Calculations on orthorhombic BeSiO3 in Aem2 with r²SCAN, Reuss's bound at 300 K yield a BR (300 K, r2SCAN) of 87 GPa. With r²SCAN+rVV10, Reuss's bound at 300 K, we obtain for orthorhombic hafnium phosphide HfP2 in Pnma a BR (300 K, r2SCAN) of 135.3 GPa. With r²SCAN+rVV10, Reuss's bound at 300 K, we obtain for the lithium fluoride LiF a BR (300 K, r2SCAN) of 69 GPa. In the lab, it shows a bulk modulus of 70 GPa (rocksalt, adiabatic). With r²SCAN+rVV10, Reuss's bound at 300 K, we obtain for orthorhombic NaOH in Pbcm a BR (300 K, r2SCAN) of 38 GPa. Calculations on tetragonal LaSeF with r²SCAN, Reuss's bound at 300 K yield a BR (300 K, r2SCAN) of 83 GPa. With r²SCAN, Reuss's bound at 300 K, we obtain for LuAlO3 in Pnma a BR (300 K, r2SCAN) of 212.5 GPa. Calculations on SnAs2O7 in C2 with r²SCAN, Reuss's bound at 300 K yield a BR (300 K, r2SCAN) of 88.3 GPa. Calculations on orthorhombic tantalum nickel boride TaNiB2 in Pnma with r²SCAN, Reuss's bound at 300 K yield a BR (300 K, r2SCAN) of 290.1 GPa. With r²SCAN, Reuss's bound at 300 K, we obtain for monoclinic NaCaC2N in Cm a BR (300 K, r2SCAN) of 64 GPa. With r²SCAN, Reuss's bound at 300 K, we obtain for cubic intermetallic Sc2CuHg in Fm-3m a BR (300 K, r2SCAN) of 88 GPa. Calculations on hexagonal scandium palladium arsenide ScPdAs in P-62m with r²SCAN, Reuss's bound at 300 K yield a BR (300 K, r2SCAN) of 121.7 GPa.